GaMnRh2 (1 1 1) (space group Fm-3m), terminated by a half-occupied layer of Mn over Rh; DFT-r2SCAN; site-projected magnetic moment of the outermost Mn atoms: 4.14 μ_B
Yb2O2Se (0001) (space group P-3m1), terminated by O over Yb; DFT-r2SCAN; site-projected magnetic moment of the outermost Yb atoms: 0.79 μ_B
InNi3 (0001) (space group P63/mmc), terminated by InNi3 over InNi3; DFT-r2SCAN; site-projected magnetic moment of the outermost Ni atoms: 0.54 μ_B
YbNaS2 (10-14) (space group R-3m), terminated by S over NaYb; DFT-r2SCAN; site-projected magnetic moment of the outermost Yb atoms: 0.73 μ_B
Al20Cr2La (1 1 0) (space group Fd-3m), terminated by a half-occupied layer of CrAl over 2 Al; DFT-r2SCAN; site-projected magnetic moment of the outermost Cr atoms: 3.40 μ_B
CuBa2Si2O7 (0 0 1) (space group P-421m), terminated by 2 Ba over 2 O; DFT-r2SCAN; site-projected magnetic moment of the outermost Cu atoms: 0.68 μ_B
Co6Zr2B (1 1 0) (space group Fm-3m), terminated by 2 Co over Zr2Co2B; DFT-r2SCAN; site-projected magnetic moment of the outermost Co atoms: 1.80 μ_B
Pt3Ni (1 0 0) (space group P4/mmm), terminated by a half-occupied layer of Pt over NiPt; DFT-r2SCAN; site-projected magnetic moment of the outermost Pt atoms: 0.29 μ_B; site-projected magnetic moment of the outermost Ni atoms: 1.14 μ_B